[rev-vdW-DF2] the reaction CH3C(O)2CHC(CH3)O* → CH3C(O)2CHC(CH2)O* + H* on Mo(110) (remark: this method missed its lab check): forward barrier Ea,fwd, referenced to the adsorbed reactant = 0.45 eV
[r2SCAN ΔSCF on r2SCAN+rVV10 geometries] bare W(110), Si atom (in ClSi; bonded to Cl, and to 3 W of the surface) of the adsorbed product of the step SiH2Cl2 → SiH2Cl* + Cl*, coverage 0.88 per nm² (remark: its lab check passed, but had no case like this; the product may have lower forms): Si 2p3/2 BE (vs. EF, one-point calibration to experiment) = 100.43 eV
[RPBE ΔSCF on r2SCAN+rVV10 geometries] clean Ru(0001) surface, S atom (in C4H9S; bonded to C, and to 3 Ru of the surface) of reacted BuSH (split into C4H9S (on Ru) and H (on Ru)), surface concentration Γ = 0.99 nm⁻² (remark: its lab check passed, but had no case like this; other products may be lower): S 2p3/2 BE (vs. EF, one-point calibration to experiment) = 162.80 eV
[transition-state theory on HSE06-D3(BJ)//r2SCAN+rVV10] β-Si3N4(0001) with 6.0 OH and 6.0 NH per nm², bis(ethylcyclopentadienyl)ruthenium adsorbed, 1.50 nm² cell (remark: not checked against measurements; the slab has a lower form): Ea(molecular desorption, 250 °C) in the Arrhenius rate law = 0.83 eV, common logarithm of k_des in s⁻¹ for the molecularly adsorbed species leaving intact at 150 °C = 7.9, common logarithm of k_des in s⁻¹ for the molecularly adsorbed species leaving intact at 250 °C = 9.8, common logarithm of k_des in s⁻¹ for the molecularly adsorbed species leaving intact at 350 °C = 11.1, common logarithm of k_des in s⁻¹ for the molecularly adsorbed species leaving intact at 450 °C = 12.0
[r2SCAN-D4/SMD//B3LYP-D4 with no outer waters] aqueous conversion of [SnCl(H2O)5]³⁺ (octahedral, singlet) to [SnCl(H2O)6]³⁺ (pentagonal bipyramidal, singlet), liquid water as the balancing species (remark: not checked against measurements): ΔG° at 25 °C = 8.5 kJ mol⁻¹
[r2SCAN + Landauer transport] interstitially F-doped Σ5 (310)[001] symmetric tilt GB in CsCl-type NiAl, solute concentration per unit boundary area: 3.86 nm⁻² (remark: this method missed its lab check on pure metals' clean boundaries; the solute changed the boundary's structure): solute-induced increase in specific grain boundary resistance = 0.57 fΩ m², resistance–area product (RA) = 1.14 fΩ m², mean electron reflection probability = 53.4 %, area-normalised Landauer conductance, G/A = 0.4662 ×10¹⁵ S/m²
[rev-vdW-DF2//r2SCAN+rVV10] AlN(10-10), with one NH2 on each top Al and one H on each top N, reaction N-H* + AlMe3 → N-AlMe2* + CH4 (first ligand exchange), 0.93 nm² cell (remark: not checked against measurements; includes a rearrangement after desorption; other bonds change too): energy required to desorb the gaseous product = -0.11 eV
[r2SCAN ΔSCF on r2SCAN+rVV10 geometries] α-cristobalite SiO2 (101) with silanol number αOH = 4.9 nm⁻² (single silanols), surface O atom (bonded to H and Si, and to Hf of the adsorbate; level with the adsorbate-free surface's top heavy atom) beside reacted Hf(OiPr)4 (turned into C12H29HfO4 (with H from the slab, on O)), surface concentration Γ = 0.61 nm⁻² (remark: its lab check passed, but had no case like this; other products may be lower): O 1s binding energy (referenced to the vacuum level of the adsorbate-free surface, calibrated to one measured line) = 538.81 eV, O 1s binding energy shift relative to the substrate peak = 0.84 eV, initial-state contribution to the O 1s core-level shift relative to the substrate peak = 0.73 eV, screening component of the substrate-referenced oxygen 1s binding-energy shift = 0.11 eV
[r2SCAN+rVV10] H-terminated Si0.5Ge0.5(100)-(2×1) (one H per dimer atom) after adsorption of 13.1 O atoms/nm², reaction O(g) → O(surface), lateral cell area of 1.23 nm² (remark: this method missed its lab check on metals; a rebuilt layer, which a real surface needn't reach; one random arrangement of the alloy): mean ΔE_rxn from zero up to this coverage = -6.70 eV
[optB88-vdW//rev-vdW-DF2] AlBrCl adsorbate on the Al/Sc-terminated Al3Sc(111) facet (remark: the same calculation in rev-vdW-DF2 missed its lab check): E_f (vs. Al(s), HBr(g), HCl(g), H2(g)) = -3.56 eV
[r2SCAN+rVV10] P42/nmc ZrO2 with 6.25 cation% Ce layered plane by plane into adjacent cation planes normal to the polar phase's c-axis, relaxed lattice, Zr30Ce2O64 simulation cell: volumetric mass density = 6.170 g/cm^3, effective polar phonon frequency ω_eff = 212 1/cm
[ωB97M-V//ωB97X-D3(BJ)] gas-phase dissociation Ti(OEt)2⁻ → Ti(OEt)⁻ + OEt (remark: not checked against measurements; a structure keeps a stray imaginary mode): reaction energy for dissociation at 0 K = 4.67 eV
[r2SCAN+rVV10] slab model of the tetragonal Hf0.5Zr0.5O2 (112) surface (P42/nmc, free-standing, 8 cation layers), clean film at a biaxial strain of -1.5%, Hf planes alternating with Zr planes, indexed to a 3.6 × 3.6 × 5.2 Å bulk cell (remark: not checked against measurements): average Bader charge on the cations of cation plane 1, counting from the surface of higher vacuum energy = 2.61 e, average Bader charge on the cations of cation plane 2, counting from the surface of higher vacuum energy = 2.64 e, average Bader charge on the cations of cation plane 3, counting from the surface of higher vacuum energy = 2.69 e, average Bader charge on the cations of cation plane 4, counting from the surface of higher vacuum energy = 2.67 e, average Bader charge on the cations of cation plane 5, counting from the surface of higher vacuum energy = 2.68 e, average Bader charge on the cations of cation plane 6, counting from the surface of higher vacuum energy = 2.68 e
[PBEsol (partly with r2SCAN force constants) + T-matrix and Boltzmann transport] rutile tin(IV) oxide, substitutional zinc on the tin site, -2 charge state, 1 × 10²⁰ defects per cm³, excluding phonon scattering by free carriers (remark: the same calculation in r2SCAN missed its lab check on dopants that give free carriers; the defect's scattering is probably a little low; the change in the bonds probably reaches beyond the atoms calculated): 300 K lattice thermal conductivity k⊥c = 28.2 W/(m·K), phonon thermal conductivity parallel to the c-axis at T = 300 K = 40.4 W/(m·K)
[RPBE//r2SCAN+rVV10] Co bulk (P63/mmc), etch reaction Co(s) + 2 H(Me2amd)(g) → Co(Me2amd)2(g) + H2(g) (Me2amd = N,N'-dimethylacetamidinate) (remark: only r2SCAN+rVV10 has a lab check's verdict; another spin state is close in energy): total reaction energy per atom removed = 1.60 eV
[r2SCAN+rVV10] Si(100)-(2×1), with one H on each dimer atom, reaction Si-H* + Si(nPr)(OMe)3 → Si-OMe* + SiH(nPr)(OMe)2 (Si(nPr)(OMe)3 = trimethoxy(propyl)silane), 1.18 nm² cell (remark: this method missed its lab check on barriers): energy barrier with respect to the adsorbed state = 1.24 eV, apparent activation energy relative to the separated reactants = 0.76 eV
[ωB97X-D3(BJ)] gaseous Sb(SiH3)2, name: bis(silyl)antimony: distance from central Sb to ligand Si = 2.527 Å, Si–Sb–Si angle = 86 deg
[ωB97M-V//ωB97X-D3(BJ)] gas-phase dissociation SiEt2Cl2⁺ → SiEtCl2⁺ + C2H5 (remark: not checked against measurements): reaction energy for dissociation at 0 K = 1.34 eV
[binary-encounter-Bethe (BEB) theory on Hartree-Fock orbitals with an ωB97M-V threshold] gaseous As(iPr)Cl2, name: dichloro(isopropyl)arsine (remark: not checked against measurements): electron-impact ionization rate constant (Maxwellian EEDF, Te = 2 eV) = 3.5e-16 m³/s, electron-impact ionization rate constant (Maxwellian EEDF, Te = 3 eV) = 3.1e-15 m³/s, electron-impact ionization rate constant (Maxwellian EEDF, Te = 5 eV) = 2.2e-14 m³/s, electron-impact ionization rate constant (Maxwellian EEDF, Te = 10 eV) = 1.2e-13 m³/s
[HSE06] 2H-tungsten(IV) selenide (P63/mmc, hexagonal), titanium in an interstitial position (remark: a lower state may be missing; a less sure level; this method missed its lab check on levels): zero-phonon energy for hole capture at a centre of charge +1 = 1.09 eV, lattice reorganization energy λ (h⁺ capture, initial q = +1) = 0.05 eV, emission peak energy for radiative hole capture in charge state +1 = 1.04 eV, free-to-bound emission linewidth at 300 K (hole capture in charge state +1) = 0.12 eV
[scalar-relativistic r2SCAN] an isolated pair of neutral Al and Mo atoms, lowest electronic state found, relative to the separate atoms (remark: not checked against measurements): potential energy of interaction with the atoms 0.5 Å apart = 1071.5 eV, potential energy of interaction with the atoms 0.6 Å apart = 599.8 eV, potential energy of interaction with the atoms 0.7 Å apart = 365.7 eV, potential energy of interaction with the atoms 0.8 Å apart = 236.6 eV, potential energy of interaction with the atoms 0.9 Å apart = 156.5 eV, potential energy of interaction with the atoms 1 Å apart = 102.8 eV
[r²SCAN] amorphous Ga-Zn-O with Ga:Zn = 1:5, Zn atom (bonded to 4 O; 3.34 Å from the defect) at interstitial H (charge -1; as H on metal; nearest metals Zn at 1.6 Å, Zn at 1.8 Å, Zn at 1.9 Å, Zn at 3.3 Å and Zn at 3.4 Å) (remark: such values missed their lab check; a learned potential made the glass; usually not the lowest form at this charge): zinc-67 quadrupolar coupling C_Q = 26.4 MHz, quadrupolar asymmetry = 0.82
[r2SCAN ΔSCF] amorphous In-Ga-O with In:Ga = 2:1, O atom (of a hydroxyl; neighbours In at 2.08 Å (which has 4 O), In at 2.14 Å (6 O); H at 1.025 Å; 1.03 Å from the defect) at an O vacancy holding two H (charge +2; as one H on metal and a hydroxyl; the missing O was bonded to 3 In and 1 Ga; nearest metals In at 2.1 Å, Ga at 2.1 Å, In at 2.4 Å, In at 2.6 Å and In at 3.3 Å) (remark: a learned potential made the glass; without the cell's charged background, about 0.2 eV higher per unit of positive charge): O 1s core-level shift (CLS) from the mean O binding energy in the pristine film = 1.07 eV
[r2SCAN ΔSCF on HSE06 geometries] HfO2/SiO2 on Si0.75Ge0.25(001) pseudomorphically strained to Si, Si atom (bonded to 1 H at 1.48 Å, 1 O at 1.66 Å, 1 Si at 2.32 Å and 1 Ge at 2.34 Å; 0.6 Å into the Si0.75Ge0.25 from the Si0.75Ge0.25/SiO2 interface at the channel's upper face) in a stack (remark: atoms' shifts narrowly missed their lab check; one small model of the interface; the alloy is an ordered stand-in; the frozen core made Si's shifts 12% too large in test molecules): core-level shift (CLS) of Si 2p from its mean binding energy at interior sites of the Si0.75Ge0.25 = 1.00 eV
[r2SCAN+rVV10] Si32P4O74 model of phosphosilicate glass with one phosphorus atom per eight silicon atoms, one CH4 molecule, guest stationary in the most stable position of one cell, its centre 3.07 Å from the nearest atom of the empty glass, nearest guest–host pair H–O at 2.73 Å (remark: the glass is a bond-switching model): rigid-host harmonic ω_max of the guest = 3140 1/cm, 2nd highest harmonic vibrational wavenumber of the guest in the rigid glass = 3130 1/cm, 3rd highest harmonic frequency of the guest (host atoms fixed) = 3130 1/cm, 4th highest guest harmonic frequency in the frozen-host approximation = 3010 1/cm, 5th highest guest harmonic frequency in the frozen-host approximation = 1540 1/cm, 6th highest guest harmonic frequency in the frozen-host approximation = 1540 1/cm
[PBEsol] sphalerite-structure GaN:Sc (33.3 at.% of cations), zero external stress, random alloy modelled by one Ga32Sc16N48 SQS (remark: not checked against measurements): relative energy with respect to the wurtzite phase = 33.7 meV per formula unit
[PBEsol + Landauer transport] Σ7 (321) twin boundary in B20 CoSi (remark: the same calculation in r2SCAN missed its lab check on pure metals' clean boundaries; sensitive to the cell, as the crystal has few channels; its magnetic state is unsure): spin-up resistance-area product = 67.4 fΩ m², spin-down specific resistance = 57.9 fΩ m²
[HISS] InGaZnO4 (P2/m), interstitial O, with its cations ordered, net spin 0 μB at charge +2 and 1 μB at charge +1 (remark: this method missed its lab check): (+/2+) CTL above the VBM = 0.95 eV, (+/2+) CTL below the CBM = 3.10 eV
[ωB97X-D3(BJ)] gaseous BMe2(NHMe), name: dimethyl(methylamino)borane: vibrational zero-point energy = 3.641 eV
[r2SCAN+rVV10] TMSCl on clean InP(110), not dissociated, surface concentration 0.68E14 cm-2 (remark: this method missed its lab check): ΔE_ads (negative means binding) = -0.68 eV
[ωB97M-V//PBE0-D3(BJ)] gas-phase reaction Mo(cod)(CO)4 → Mo(cod)(CO)3 + CO, cod: 1,5-cyclooctadiene (remark: this method missed its lab check): bond dissociation enthalpy at 298 K = 149.5 kJ mol⁻¹, Gibbs free energy change of the reaction at 298 K and 1 bar = 100 kJ mol⁻¹, Gibbs free energy change of the reaction at 500 K and 1 bar = 66 kJ mol⁻¹, Gibbs free energy change of the reaction at 700 K and 1 bar = 33 kJ mol⁻¹
[HSE06-D3(BJ)//r2SCAN+rVV10] clean silicon (001) surface with a 2×1 reconstruction, reaction GeH4(g) → GeH3* + H* (dissociative adsorption; GeH3 goes to the P atom and H to the Si atom) at the two atoms of one dimer (bare Si and bare P), 2.36 nm² slab cell (remark: not checked against measurements; its electronic state is in doubt): adsorption energy prior to reaction, negative for binding = -0.18 eV, overall reaction energy, from the separated reactants to the product = -1.72 eV